Simulation summary

Within vdW-DF-cx, the V$_{\mathrm{Ti}}$ (q = 0) defect (site 2 of 3) in tetragonal Ti$_{4}$Mo$_{3}$Al$_{9}$ (space group #123) (32-atom cell) is found to have an electronic density of states near the Fermi level (within about 0.4 eV) of 0.657 states/eV per atom.
Ta3MoSi2 (space group Fmm2) was studied in rev-vdW-DF2 (remark: doubtful: it includes the strain energy of another functional's geometry), where its formation energy equals -0.46 eV/atom.